First-principles data

r²SCAN predicts that FeNi$_{12}$In$_3$ (space group P4/mmm) has a calculated band gap of 0.00 eV.

HSE gives C$_{10}$H$_7$Br$_3$N$_2$O (space group P-1) a calculated band gap of 3.01 eV.

r²SCAN predicts that Pd$_2$SnGe (space group Pmc2$_1$) has a calculated band gap of 0.00 eV.

HSE gives BaHo$_2$NiO$_5$ (space group Immm) (remark: 4f levels left out) a calculated band gap of 3.65 eV.